Calculated properties

MnSnSb (Fddd); HSE06; computed band gap: 0.00 eV
AgPbInF6 (P42nm); HSE06; computed band gap: 4.83 eV
Co2Al2Ge (P-3m1); HSE06; computed band gap: 0.00 eV
PbCd(SeO4)2 (R-3); HSE06; computed band gap: 5.07 eV